First-principles data

We ran r2SCAN+SOC on Zn2La3 in I4/mmm (remark: doubtful: it includes the strain energy of another functional's geometry) and found that its ΔEf is -0.27 eV per atom.